r²SCAN run on Al3NbV2O12 (No. 12) finished: energy of formation = -2.9 eV/atom
r²SCAN run on vanadium pentoxide (No. 9) finished: energy of formation = -2.5 eV/atom; vs expt.: V2O5 (Pmmn): formation enthalpy = -1552 kJ/mol (298 K)
r2SCAN+rVV10 run on BaAlGeH (No. 156) finished: energy of formation = -0.7 eV/atom
r²SCAN run on mercury(II) molybdate (No. 31) finished: energy of formation = -1.5 eV/atom
r²SCAN run on YAlF6 (No. 148) finished: energy of formation = -4.1 eV/atom
r2SCAN+rVV10 run on altaite (lead telluride) finished: energy of formation = -0.5 eV/atom; vs expt.: formation enthalpy = -70.8 kJ/mol (cubic)
r2SCAN+rVV10 run on ScNi4In (No. 216) finished: energy of formation = -0.4 eV/atom
r²SCAN run on BaGe2 (P4332) finished: energy of formation = -0.6 eV/atom
r²SCAN run on thorium oxytelluride (No. 129) finished: energy of formation = -2.9 eV/atom
r2SCAN+rVV10 run on InMoS2 (No. 187) finished: energy of formation = -0.7 eV/atom
r2SCAN+rVV10 run on NaHoS2 (No. 166) finished: energy of formation = -2.2 eV/atom
r2SCAN+rVV10 run on indium monosulfide (No. 12) finished: energy of formation = -0.7 eV/atom; vs expt.: InS (Pnnm): formation enthalpy = -138.1 kJ/mol (298.15 K)